First-principles data

| Formula | Space group | Method | Remark | Result |
|---|---|---|---|---|
| Pm-3n W(100) on Fm-3m SrTe(100) | - | r2SCAN+rVV10 with HSE06 band edges | this method failed a lab check: a barrier's change between two metals on one substrate | n-type barrier height 0.498 eV; p-type barrier height 1.70 eV |
| Pnma GeSe(001) on P-4m2 CdZnTe2(100) [zincblende (110)] | - | r2SCAN+rVV10 with HSE06 band edges | - | valence band offset E_v(GeSe) − E_v(CdZnTe2) 0.554 eV; conduction band offset E_c(GeSe) − E_c(CdZnTe2) 0.356 eV |
| P-3m1 HfS2(0001) on P-1 Te3SeO8(001) | - | r2SCAN+rVV10 with HSE06 band edges | - | valence band offset E_v(HfS2) − E_v(Te3SeO8) -0.00942 eV; conduction band offset E_c(HfS2) − E_c(Te3SeO8) -2.08 eV |
| Ge3N4(10-10)/KMgF3(100) interface | - | r2SCAN+rVV10 with HSE06 band edges | - | valence band offset E_v(Ge3N4) − E_v(KMgF3) 3.82 eV; conduction band offset E_c(Ge3N4) − E_c(KMgF3) -2.16 eV |
| Ac(111) on a RbLuSe2(0001) substrate | - | r2SCAN+rVV10 | this method failed a lab check: work of separation | work of separation 0.176 J/m^2 |
| Sc/InAlAs2(001) stack | - | r2SCAN with HSE06 band edges | this method failed a lab check: a barrier's change between two contacts on one III–V crystal; this method failed a lab check: a barrier's change between two nitrides or other such compounds on Si or Ge | n-type barrier height 0.425 eV; p-type barrier height 0.935 eV |
| Fd-3m SrPd2(111) on Fd-3m LaRh2(111) | - | r2SCAN+rVV10 | - | work of separation 2.95 J/m^2; shortest distance across the interface 2.74 angstrom; V_CPD -0.766 eV |
| YCuO2(11-22) on a BaZrO3(100) substrate | - | r2SCAN+rVV10 | - | work of separation 1.94 J/m^2; shortest distance across the interface 2.05 angstrom; interface dipole potential 0.0277 eV |
| HoTl(110) on a TlSe(211) substrate | - | r2SCAN+rVV10 | - | shortest distance across the interface 2.67 angstrom; interface dipole potential -0.512 eV |
| L12 ZrAl3 | Pm-3m | DFT (r2SCAN) | - | r2SCAN work of adhesion W_ad to α-Al₂O₃(0001) 0.75 J/m^2 |
| bilayer with PtSTe on top of PtSeTe | - | r2SCAN+rVV10 | - | interlayer binding energy per unit area 14.1 meV/Å^2; d_interlayer 3.89 angstrom; interface dipole energy -0.0170 eV |
| PdCoO2(01-12) on a ScNiSb(110) substrate | - | r2SCAN+rVV10 | - | shortest distance across the interface 2.00 angstrom; interface dipole potential 1.03 eV |